monoclinic HfO2 (P21/c), Sc on Hf's site next to Zr on Hf's site, charge +1, spin 1, about C1 symmetry | DD-PBE0 on HSE06 geometries | integrated spin density summed over all Hf sites -0.05 electrons | integrated spin density summed over all O sites 2.07 electrons | integrated spin density summed over all Sc sites -0.01 electrons | integrated spin density summed over all Zr sites 0.00 electrons